Computed values

## orthorhombic YRhZn [Cmcm]
PET-OMAD-S (machine-learned potential) results
average volume per atom: 18.2 Å³/atom